DFT results

Within r2SCAN with HSE06 band edges, Ca vacancy in CaSc2O4 (Fd-3m) is found to have a transition level (4+/3+) above Ev of 0.86 eV, a transition level (4+/3+) below Ec of 4.71 eV, a double acceptor level (1-/2-) above Ev of 1.64 eV and a double acceptor level (1-/2-) below Ec of 3.93 eV. Within HSE, the (101) surface plane of cotunnite-type barium bromide chloride (top layer Br, then Ba, from the bulk band edges) is found to have an ionization energy of 7.70 eV. Within r²SCAN, the N(C)–Ti(Si) complex in 4H-silicon carbide (No. 186) is found to have an Eb (> 0 is attractive) for N(C)• + Ti(Si)× → (N(C)-Ti(Si))• of 0.53 eV and an Eb (> 0 is attractive) for N(C)• + Ti(Si)′ → (N(C)-Ti(Si))× of 1.30 eV. The v(O)–v(O) complex in rutile (titanium dioxide) was studied in r²SCAN (remark: sensitive to the host's soft mode; v_O–v_O(+4) may not be converged), where its lowest energy found relative to the nearest-neighbour configuration for defects 3.96 Å apart in charge state +4 equals 2.31 eV and its lowest energy found relative to the nearest-neighbour configuration for defects 4.45 Å apart in charge state +4 equals 0.06 eV. Within r²SCAN, the neutral v(O) defect in zinc rhodium oxide (No. 227) (O-rich growth conditions) is found to have a formation energy E_f of 3.27 eV. V4S9Br4 (No. 129) was studied in r2SCAN+rVV10, where its interlayer spacing in the crystal equals 7.02 Å and its shortest interlayer contact equals 3.65 Å. Within HSE, a disordered solid solution of InSb0.378As0.622 (No. 216) is found to have a theoretical Eg of 0.25 eV. Within r2SCAN+rVV10, the (112) surface plane of Ba5Sb3F (No. 140) (top layer a half layer of Ba2F2, then Ba) is found to have a tensile surface stress τ averaged over in-plane directions of 0.4 N/m. The H(i) defect in Ag2BeGeSe4 (No. 82) (in the growth regime where the defect forms most readily) was studied in r2SCAN with HSE06 band edges, where its midgap formation energy equals 1.58 eV. The S(Ga) defect in hexagonal gallium(III) sulfide (No. 169) (6a site (0.02, 0.36, 0.66), most favorable growth conditions for the defect) was studied in r2SCAN with HSE06 band edges, where its midgap formation energy equals 1.44 eV. A disordered solid solution of TiV3O7 (No. 1) was studied in HSE, where its theoretical Eg equals 1.52 eV. Within r²SCAN, the (100) surface plane of fluorite-type copper dialuminide (top layer 2 Al, then Cu and, on the other side, top layer Cu, then 2 Al) is found to have an average surface energy of 1.76 J/m^2 and an azimuthally averaged mean surface stress (tensile > 0) of 0.6 N/m.